compound, system, method, remark, reactive adsorption energy from the gas (negative if exothermic) [eV]
"CF2 adsorbed on dried amorphous SiO2, with strained, exposed Si and 1.4 free OH per nm²", "coverage 0.69 per nm², reacted: its C on 1 O and 1 Si, inserted into a surface bond, and in the surface 1 Si-O bond opened", ωB97M-V//r²SCAN+rVV10, "the same calculation in r2SCAN+rVV10 missed its lab check; one small patch, and a learned potential made the glass; the surface is metastable, as it has a lower form; other products may be lower", -2.57
"F2 adsorbed on hydroxylated monoclinic HfO2(-111), with 2.3 terminal OH, 2.3 bridging OH and 2.3 H2O per nm²", "coverage 0.76 per nm², reacted: split into 2 × F (on Hf), 1 F-F bond opened", r²SCAN+rVV10, not checked against measurements; other products may be lower, -4.03
"3-hexyne adsorbed on Si(100)-(2×1), with one H on each dimer atom", "coverage 0.85 per nm², reacted: 2 of its C on 1 Si, inserted into a surface bond, and in the surface 1 Si-Si bond opened", rev-vdW-DF2//r²SCAN+rVV10, not checked against measurements; other products may be lower, -1.82